Calculated properties

Crystal; Case; Functional; Remark; Net Co growth per cycle (300 °C) [atoms/nm²]; Net Si growth per cycle (300 °C) [atoms/nm²]; Net Co growth per cycle (400 °C) [atoms/nm²]; Net Si growth per cycle (400 °C) [atoms/nm²]
thermal ALD of CoSi₂ from sequential [Co(Me-amd)2], SiCl₄ and H₂ pulses, in that order, on mixed Co/Si-terminated CoSi₂(110); doses: 10 Pa for 2 s then 100 Pa for 10 s then 100 Pa for 10 s, with 5 s purges, Me-amd: N,N'-dimethylacetamidinate; a mean-field microkinetic model on rev-vdW-DF2 (worse than guessing on published processes); "this model missed its lab check; the model has no sink for the precursor's carbon, so any that stays limits growth; self-limited growth, off the film's composition"; 2.7; 0.00; 3.0; 0.022